We ran harmonic transition-state theory on RPBE//rev-vdW-DF2 on Al(CH3)Cl2(ads) → Al(CH3)Cl(ads) + Cl(ads) on the Rh(100) surface and found that its log10 of the forward rate constant in s⁻¹ (200 °C) is 11.3, its log10 of the forward rate constant in s⁻¹ (300 °C) is 11.5, its log10 of the forward rate constant in s⁻¹ (400 °C) is 11.7, its log10 of the backward rate constant in s⁻¹ (300 °C, per site at unit coverages) is 9.5 and its log10 of the reaction probability per collision from the gas (300 °C) is 0.0.
We ran PBEsol on Al-substituted Ruddlesden-Popper Sr5Ti4O13 containing 1 O vacancy (2 Al for Ti, 2 formula units) (lowest arrangement found, stress-free, space group C2, the ideal Ruddlesden-Popper cell's axes a ≤ b) (remark: not checked against measurements; includes local shifts around the defects) and found that its mean polar displacement of Ti along a is 0.000 Å, its mean polar displacement of Ti along b is 0.000 Å and its mean polar displacement of Ti along c is 0.037 Å.
When an osmium-on-zinc substitution in wurtzite OZn (P6_3mc, #186) (charge +1, spin 3/2, about Cs symmetry, nucleus: O with 3 Zn at 1.95 to 2.07 Å and 1 Os at 1.96 Å, 1.96 Å from the atom with the most spin, mean of 2 alike) is calculated with HSE06 (remark: the ground state is unsure), the principal ¹⁷O hyperfine value (smallest in size) is -2.74 MHz, the principal ¹⁷O hyperfine value (middle in size) is -11.5 MHz, the principal ¹⁷O hyperfine value (largest in size) is -17.1 MHz and the core-polarization part of the isotropic ¹⁷O hyperfine coupling is 6.78 MHz.
When ZrO2:Al,H (P21/c monoclinic) with 3.12% cation-site Al and 1.56% anion-site H (stress-free, one quasi-random Zr31AlO63H cell) is calculated with r2SCAN (remark: not checked against measurements), the shortest edge of the pseudocubic cell is 5.152 Å, the middle edge of the pseudocubic cell is 5.203 Å and the longest edge of the pseudocubic cell is 5.343 Å.